Calculated properties

* V2PtS4Se2 [P3m1, #156]: PBEsol+DMFT maximum dynamically screened moment of a d shell in the paramagnetic state 0.877 Bohr magnetons, maximum instantaneous local moment of a d shell 1.948 Bohr magnetons, quasiparticle mass enhancement 1.720
* ordered MgSi0.5Ge0.5Se3 [R3, #146]: HSE06 atomic volume 21.7 A^3/atom
* TePI [P3m1, #156]: r2SCAN+rVV10 (remark: doubtful) electron effective mass 0.23 m_e
* SnPbGe10 [Cm, #8]: r2SCAN+rVV10+SOC N(E) within ~0.4 eV of EF 0.077 states/eV per atom